Simulation summary

formula  case  method  remark  thermodynamic energy threshold E_thr at 0 K [eV]
dissociative electron ionisation of an isolated NiF(OH) molecule giving neutral Ni(OH), F⁺ and 2 outgoing electrons  -  CCSD(T)//ωB97X-D3(BJ)  not checked against measurements; spin-contaminated  22.58
gas-phase ion-pair formation e⁻ + SiCl2(NMe2)2 → SiCl(NMe2)2⁺ + Cl⁻ + e⁻  -  B2GP-PLYP-D3(BJ)//ωB97X-D3(BJ)  not checked against measurements  7.07
the gas-phase ion-pair formation e⁻ + GeEt2Cl2 → GeEtCl2⁻ + C2H5⁺ + e⁻  -  r²SCAN-D4//ωB97X-D3(BJ)  not checked against measurements  8.47
the gas-phase dissociative ionization e⁻ + Rh(acac) → Rh + acac⁺ (rearranged) + 2 e⁻  acac: acetylacetonato  r²SCAN-D4//ωB97X-D3(BJ)  not checked against measurements; a ground state's spin is unsure; an atom's spin-orbit lowering may be too small  11.82